We ran GGA-PBEsol on BaCd<sub>3</sub>O<sub>4</sub> (Cmmm, orthorhombic) and found that its ΔE<sub>f</sub> is -1.36 eV per atom.